First-principles data

r2SCAN on r2SCAN+rVV10 geometries gives a free-standing (101) slab of tetragonal (P42/nmc) HfO₂ with 6 cation layers (indexed on a 3.6 × 3.6 × 5.2 Å cell, bare, doped with 2 Lu for Hf and 1 O vacancy per 45 Å² cell, dopants in the second cation layer) (remark: not checked against measurements; the doped film is only metastable) a solution energy (taking up bixbyite Lu2O3 and giving off monoclinic HfO2) of -0.601 eV per Lu and a change on doping in the vacuum-level step (face near the dopants minus far face) of -1.02 eV.